{"formula": "ferroelectric LiTaO3", "sg": "R3c", "xc": "PBEsol", "conduction-band effective mass [mₑ]": 1.00}
{"formula": "AlB3N4", "sg": "Imm2", "xc": "GFN1-xTB (tight binding)", "remark": "doubtful: it relaxed to a cell whose proportions differ from the given one's by over 8%", "conduction-band effective mass [mₑ]": 1.22}
{"formula": "Sr2MgGe2O7", "sg": "P-421m", "case": "-0.5% uniaxial strain along [001]", "xc": "PBE", "conduction-band effective mass [mₑ]": 0.40}
{"formula": "CdZnSnGeO6", "sg": "R3", "case": "+1.8% shear strain between [0001] and [1-100]", "xc": "PBE", "conduction-band effective mass [mₑ]": 0.18}
{"formula": "MoS2Se2W", "sg": "Pm", "case": "under biaxial strain of -4.5% in the (001) plane, other dimensions fixed", "xc": "LDA", "remark": "doubtful", "conduction-band effective mass [mₑ]": 0.40}
{"formula": "Na2O4SiZn", "sg": "Pc", "case": "under biaxial strain of +1.2% in the (001) plane", "xc": "PBE", "conduction-band effective mass [mₑ]": 0.42}
{"formula": "MgCd3S2Se2", "sg": "Amm2", "xc": "r2SCAN", "conduction-band effective mass [mₑ]": 0.16}
{"formula": "1:2 ordered perovskite Ba3O9Ta2Zn", "xc": "WC", "conduction-band effective mass [mₑ]": 0.78}
{"formula": "moissanite-6H (CSi)", "case": "under biaxial strain of +0.5% in the (0001) plane", "xc": "PBEsol+D3(BJ)", "conduction-band effective mass [mₑ]": 0.47, "observed": "unstrained CSi (6H, P63mc): electron mass = 0.61 m_e"}
{"formula": "ordered Sn0.2Si0.8C", "sg": "I-4m2", "case": "under biaxial strain of -1.5% in the (100) plane", "xc": "PBE", "remark": "doubtful", "conduction-band effective mass [mₑ]": 0.38}
{"formula": "HfSnO4", "sg": "P-4m2", "case": "at 3 GPa", "xc": "r2SCAN", "conduction-band effective mass [mₑ]": 0.32}
{"formula": "InAl2P2As", "sg": "P3m1", "case": "+1.12% shear strain between [1-100] and [11-20]", "xc": "LAK", "remark": "doubtful", "conduction-band effective mass [mₑ]": 0.38}
{"formula": "ordered Hf0.5Ti0.5O2", "sg": "Pmn21", "case": "at 20 GPa", "xc": "optB88-vdW", "conduction-band effective mass [mₑ]": 1.46}
{"formula": "SbScSeTe2", "sg": "P21/m", "case": "under biaxial strain of -3% in the (001) plane", "xc": "PBEsol", "conduction-band effective mass [mₑ]": 0.67}
{"formula": "Bi4SnTe7", "sg": "P-3m1", "xc": "rev-vdW-DF2", "conduction-band effective mass [mₑ]": 0.11}
{"formula": "Ba4HfO12Zr3", "sg": "Im-3m", "xc": "LDA", "conduction-band effective mass [mₑ]": 0.46}